crystal; symmetry; system; functional; result
NbSe₂Br₂; P1̄; -; r²SCAN+rVV10; theoretical band gap 1.2 eV
(101̄7)-oriented Zn₂AuInS₄ surface; R3̄m; -; r2SCAN; surface energy 0.6 J/m2
LaBi11AuTa3O28; P1; -; HSE06; magnetic moment 0.0 μB/atom
Bi₂Sc₃SbO₁₂; P1̄; -; G₀W₀@r²SCAN; theoretical band gap by G0W0 2.84 eV
Tl₂ScGaSe₄; P2/m; -; r2SCAN; bulk modulus 35 GPa
NaNb₈O₁₄; Pbam; -; r2SCAN; volume 12 Å³/atom
BaYCuSe₃; Pnma; Hᵢ; the study of a defect (r²SCAN, against HSE06's band edges); "formation energy of interstitial H⁺ at the valence-band top 1.05 eV; defect's formation energy in mid-gap, under the growth that favours it 1.86 eV"
LiMgInF₆; P321; -; r2SCAN; bulk modulus 74 GPa
Lu3Bi(BO3)4; R3; -; r2SCAN; magnetic moment 0.0 μB/atom
AcTaO4; P2/c; (001) surface; r²SCAN+rVV10; surface energy 1.0 J/m2
HfPd₂Hg₂; P4/nmm; -; r²SCAN+rVV10; "density 13.77 g/cm³; cohesive energy 3.90 eV/atom; states at Fermi level 0.331 per eV per atom"
Mg₄₇Zn₆RuN₃₆; P6̄; -; r2SCAN; magnetic moment 0.0 μB/atom
CuInSeS; I212121; -; HSE06; magnetic moment 0.0 μB/atom
TaGa3; P6/mmm; -; r2SCAN; formation energy -0.1 eV/atom
Ca₃N₄; P1̄; -; r2SCAN; formation energy -0.8 eV/atom
Ba4AsTe2Br; Cmmm; neutral Br vacancy; r²SCAN+rVV10; change of the net moment by a vacancy 1 μB
HoPt₃; Pm3̄m; neutral V_{Pt}; r²SCAN with the RPA's correction; energy of a vacancy of Pt with the RPA's correction 1.95 eV
Nd₉Pt₂₆B₁₀; I4/mmm; -; r2SCAN; formation energy -0.9 eV/atom
Be4N2S; Fd-3m; -; r²SCAN+rVV10; magnetic moment 0.0 μB/atom
Hf12TlPbGe4C6; Amm2; no spin; r2SCAN; volume 17 Å³/atom
(101̄2)-oriented Ta₂GeC surface; P6₃/mmc; -; r2SCAN; surface energy 2.3 J/m2
Co₁₈Ge₁₇B; Imm2; -; a learned potential, on a structure that the potential relaxed and DFT didn't; "volume by a learned potential, on a structure that it relaxed and DFT didn't 13.43 Å³ per atom; formation energy by a learned potential, on a structure that it relaxed and DFT didn't -0.167 eV per atom; energy above rivals by a learned potential, on a structure that it relaxed and DFT didn't 65 meV per atom"
Be6BCl3F12; R3m; -; r2SCAN; "shear modulus 19 GPa; Young's modulus 48 GPa"
Mn₂Pd₅Al; Pbam; -; r2SCAN; "largest atomic moment 4.16 μB; magnetisation 0.93 T; size of the spin polarisation at Fermi level 49 %; lead of parallel spins over the best other order 18 meV per magnetic atom"